First-principles data

compound & space group & theory & magnetic anisotropy constant [MJ/m³] & magnetic anisotropy energy [meV per magnetic atom] \\
\hline
calcium manganese nickel arsenide Ca$_2$MnNi$_4$As$_3$ & P$\bar{4}$m2 & r2SCAN with spin–orbit coupling & 0.055 & 0.055 \\